crystal  symmetry  system  functional  remark  surface energy per unit area [J m⁻²]
WGe2(001) slab  I4/mmm  slab thickness = 4.1 Å  PBE  doubtful: it includes the strain energy of another functional's geometry  1.4
alpha-CsReO4  I41/amd  (001) surface, 11.0 Å film  PBEsol  -  0.1